Simulation summary

With r2SCAN+rVV10, we obtain for Ag<sub>2</sub>Au<sub>4</sub>Pt<sub>3</sub> [P-3m1, trigonal] a B<sub>0</sub> of 190 GPa. Calculations on AlMn<sub>9</sub> [P4/m, tetragonal] with DFT (r2SCAN) yield a B<sub>0</sub> of 80 GPa. Calculations on WPt3 [Cm] with DFT (r2SCAN) yield an elastic shear modulus of 127 GPa and an E of 334 GPa. With r2SCAN+rVV10, we obtain for Ag<sub>7</sub>AlHg<sub>4</sub>MoSe<sub>8</sub>Sn<sub>3</sub>Te<sub>8</sub> [P1, triclinic] an elastic shear modulus of 12 GPa and an E of 32 GPa. With hybrid DFT (HSE06), we obtain for AlIn<sub>7</sub>P<sub>8</sub> [F-43m, cubic] a calculated band-gap energy (incl. SOC) of 1.62 eV, a ρ of 4.48 g cm⁻³ and an energy above the convex hull of competing phases of 11 meV atom⁻¹. With DFT (r2SCAN), we obtain for CuO<sub>2</sub>Tm [R-3m, rhombohedral] a B<sub>0</sub> of 139 GPa. With r2SCAN+U, we obtain for MoO<sub>6</sub>Te [P2/c, monoclinic] an elastic shear modulus of 86 GPa and an E of 190 GPa. Calculations on Nb2MoO6(SO4)2 [P-1] with r2SCAN+rVV10 yield a volume of 13.0 Å³/atom. Calculations on AgAlTe<sub>4</sub>Zn<sub>2</sub> [I-42m, tetragonal] with DFT (r2SCAN) yield a r2SCAN high-frequency relative permittivity of 7.81. Calculations on AlSc [I-4m2, tetragonal] with DFT-PBEsol yield a volume of 18.9 Å³/atom. With DFT (r2SCAN), we obtain for Al<sub>2</sub>IrSc [Cmcm, orthorhombic] an average formation energy E<sub>f</sub> for a vacancy set of 2.08 eV. With hybrid DFT (HSE06), we obtain for CuGaMgS<sub>4</sub>Sr [P3<sub>1</sub>, trigonal] a calculated electronic band gap of 3.13 eV. Calculations on WMoO6 [Pmn21] with BEEF-vdW yield a net magnetic moment μ of 0.00 μB/atom. With r2SCAN+rVV10, we obtain for SeTe<sub>4</sub>Zn<sub>5</sub> [P3m1, trigonal] an elastic shear modulus of 25 GPa and an E of 65 GPa. Calculations on the (010) face of yttrium sulfide (Y<sub>2</sub>S<sub>3</sub>) [Fddd, orthorhombic] with the study of adsorption in HSE06+D4 (starting from r2SCAN's structures) yield a sulfur adsorption energy E<sub>ads</sub> at the HSE06-D4 level of -0.21 eV. Calculations on CdHg<sub>8</sub>PbRb<sub>4</sub>S<sub>16</sub>Tl<sub>2</sub> [P1, triclinic] with r2SCAN+rVV10 yield a ρ of 5.68 g cm⁻³, an energy above the convex hull of competing phases of 74 meV atom⁻¹ and a cohesive energy of the solid of 2.61 eV atom⁻¹. Calculations on rock-salt manganese(II) oxide [Fm-3m, cubic] with hybrid DFT (HSE06) yield a net magnetic moment μ of 0.00 μB/atom. Calculations on Ba<sub>8</sub>Ca<sub>8</sub>EuMo<sub>8</sub>O<sub>48</sub>Sr<sub>7</sub> [P1, triclinic] with HSEsol yield a calculated electronic band gap of 0.97 eV. With r2SCAN+rVV10, we obtain for the (001) surface of B2SO6 [Ibam] (remark: may be polar) a surface energy of 2.08 J/m². Calculations on Th2Co3Ga [P63/mmc] with DFT (r2SCAN) yield a ρ of 11.57 g cm⁻³, an energy above the convex hull of competing phases of 137 meV atom⁻¹, a cohesive energy of the solid of 4.97 eV atom⁻¹ and a density of states at the Fermi level of 0.77 per eV per atom. Calculations on LuAlF6 [R-3] with DFT (r2SCAN) yield a net magnetic moment μ of 0.00 μB/atom. With DFT (r2SCAN), we obtain for Ge<sub>2</sub>Hf<sub>2</sub>PS [P4/nmm, tetragonal] a ρ of 8.99 g cm⁻³, an energy above the convex hull of competing phases of 77 meV atom⁻¹, a cohesive energy of the solid of 5.46 eV atom⁻¹ and a density of states at the Fermi level of 0.13 per eV per atom. Calculations on Ac2MgO4 [I4/mmm] with hybrid DFT (HSE06) yield a formation energy from the elements of -3.09 eV atom⁻¹. Calculations on a B atom occupying a C lattice site (B<sub>C</sub>) in C<sub>4</sub>GeSi<sub>3</sub> [P6<sub>3</sub>mc, hexagonal] with the study of a defect in DD-RSH-CAM (on r2SCAN+rVV10's structures) yield a defect acceptor ionization energy E<sub>A</sub> − E<sub>V</sub> from DD-RSH-CAM of 0.62 eV and a min(E<sub>T</sub> − E<sub>V</sub>, E<sub>C</sub> − E<sub>T</sub>) for the deepest defect level in DD-RSH-CAM of 0.62 eV.